r2SCAN + Landauer transport gives C segregated at the fcc Cu Σ5 (310)[001] symmetric tilt GB (interstitial, 4.95 solute atoms per nm²) (remark: this method missed its lab check on pure metals' clean boundaries) an increase in resistance-area product over the clean boundary of 0.558 fΩ m², an areal resistance of 0.711 fΩ m², a mean electron reflectance of 44.9 % and a Landauer–Büttiker conductance per unit area of 0.6306 ×10¹⁵ S/m².